## MoIr on top of GaN(101̄0)
r²SCAN results
interfacial energy γ: 2.40 J/m^2